compound & functional & remark & result \\
\hline
Pd/TiN(100) (single adatom, bare surface) & r2SCAN+rVV10 & the program warned about an electronic state & d_min(adatom–N) at the lowest-energy adsorption site 2.01 Å; height h at the preferred adsorption site, above the top atom of the clean surface 1.90 Å; net Bader charge at the lowest-energy adsorption site -0.32 e; magnitude of the Hirshfeld atomic spin population N↑ − N↓ of the adatom at the minimum-energy site 0.10 μB \\
isolated Ta adatom on the clean (001) surface of tetragonal β-Mo₂N-type W₂N & rev-vdW-DF2 & the surface is metastable, as it has a lower form & nearest N neighbor distance in the transition-state geometry of the most favorable hop 2.42 Å; adatom height at the transition state of the easiest hop, relative to the clean surface's outermost atom 1.62 Å; Bader partial charge at the lowest-barrier hop's transition state 0.41 e; absolute Hirshfeld spin moment of the adatom at the saddle point of the easiest hop 0.00 μB \\
a single Ru adatom on bare GaN(10-10) & r2SCAN+rVV10 & - & d_min(adatom–N) at the lowest-energy adsorption site 2.16 Å; height h at the preferred adsorption site, above the top atom of the clean surface 1.44 Å; net Bader charge at the lowest-energy adsorption site 0.31 e; magnitude of the Hirshfeld atomic spin population N↑ − N↓ of the adatom at the minimum-energy site 2.13 μB \\
a single Si adatom on θ-TaN(0001), with a full layer of NH in the places of the next N & rev-vdW-DF2 & an idealized termination & d_min(adatom–N) at the lowest-energy adsorption site 1.87 Å; height h at the preferred adsorption site, above the top atom of the clean surface 0.16 Å; net Bader charge at the lowest-energy adsorption site 1.62 e; magnitude of the Hirshfeld atomic spin population N↑ − N↓ of the adatom at the minimum-energy site 0.00 μB \\
single Mo atom adsorbed on the Co(0001) surface at 1/4 ML N coverage & RPBE & the adatom is metastable, as it's lower once it enters or rearranges the surface; the added element's arrangement is assumed & d_min(adatom–N) at the lowest-energy adsorption site 1.86 Å; height h at the preferred adsorption site, above the top atom of the clean surface 0.97 Å; net Bader charge at the lowest-energy adsorption site 1.15 e; magnitude of the Hirshfeld atomic spin population N↑ − N↓ of the adatom at the minimum-energy site 0.15 μB \\
single Mn atom adsorbed on the pristine β-Si₃N₄(0001) surface & r2SCAN+rVV10 & the surface is metastable, as it has a lower form & nearest N neighbor distance in the transition-state geometry of the most favorable hop 1.84 Å; adatom height at the transition state of the easiest hop, relative to the clean surface's outermost atom 1.11 Å; Bader partial charge at the lowest-barrier hop's transition state 0.96 e; absolute Hirshfeld spin moment of the adatom at the saddle point of the easiest hop 4.17 μB \\
single Al atom adsorbed on the pristine β-Mo₂N(001) surface & rev-vdW-DF2 & - & nearest N neighbor distance in the transition-state geometry of the most favorable hop 2.50 Å; adatom height at the transition state of the easiest hop, relative to the clean surface's outermost atom 1.76 Å; Bader partial charge at the lowest-barrier hop's transition state 0.54 e; absolute Hirshfeld spin moment of the adatom at the saddle point of the easiest hop 0.00 μB \\
a single Mn adatom on bare AlN(10-10) & r2SCAN+rVV10 & - & d_min(adatom–N) at the lowest-energy adsorption site 2.04 Å; height h at the preferred adsorption site, above the top atom of the clean surface 1.78 Å; net Bader charge at the lowest-energy adsorption site 0.18 e; magnitude of the Hirshfeld atomic spin population N↑ − N↓ of the adatom at the minimum-energy site 4.98 μB \\
single Cu atom adsorbed on the Ru(0001) surface at 1/4 ML N coverage & DFT-PBEsol & the added element's arrangement is assumed & nearest N neighbor distance in the transition-state geometry of the most favorable hop 2.32 Å; adatom height at the transition state of the easiest hop, relative to the clean surface's outermost atom 0.92 Å; Bader partial charge at the lowest-barrier hop's transition state 0.27 e; absolute Hirshfeld spin moment of the adatom at the saddle point of the easiest hop 0.00 μB \\